Calculated properties

LAK on r²SCAN geometries predicts that an O atom (bonded to 2 In and 2 Zn; 2.62 Å from the defect) at interstitial H (charge -1; as H on metal; nearest metals Zn at 1.9 Å, In at 2.0 Å, Zn at 2.1 Å, Zn at 2.8 Å and In at 3.3 Å) in amorphous In-Zn mixed oxide with a molar In-to-Zn ratio of 2:1 (remark: such values missed their lab check; a learned potential made the glass; usually not the lowest form at this charge) has a C_Q(¹⁷O) of 2.28 MHz.
r²SCAN predicts that an O atom (bonded to 4 In; 3.91 Å from the defect) at interstitial H (charge -1; as H on metal; nearest metals In at 1.9 Å, In at 2.0 Å, Zn at 2.3 Å, Zn at 2.8 Å and In at 3.2 Å) in amorphous In-Ga-Zn oxide (In:Ga:Zn = 3:1:2) (remark: such values missed their lab check; a learned potential made the glass; usually not the lowest form at this charge) has a C_Q(¹⁷O) of 4.41 MHz and a quadrupolar asymmetry parameter η$_Q$ of 0.28.
r²SCAN predicts that an O atom (bonded to 3 In and 1 Zn; 1.74 Å from the defect) at an O vacancy holding two H (charge +2; as one H on metal and a hydroxyl; the missing O was bonded to 2 In and 2 Zn; nearest metals In at 2.1 Å, In at 2.2 Å, Zn at 2.6 Å, Zn at 3.1 Å and Zn at 3.2 Å) in amorphous indium gallium zinc oxide with an atomic ratio of In:Ga:Zn = 2:1:3 (remark: such values missed their lab check; a learned potential made the glass) has a C_Q(¹⁷O) of -1.35 MHz and a quadrupolar asymmetry parameter η$_Q$ of 0.23.
r²SCAN predicts that an O atom (bonded to 3 In; 3.04 Å from the defect) at an O vacancy (charge +2; the missing O was bonded to 4 In; nearest metals In at 2.2 Å, In at 2.2 Å, In at 2.4 Å, In at 2.4 Å and In at 3.0 Å) in amorphous In-Zn oxide (In:Zn = 5:1) (remark: such values missed their lab check; a learned potential made the glass) has a C_Q(¹⁷O) of 5.97 MHz and a quadrupolar asymmetry parameter η$_Q$ of 0.42.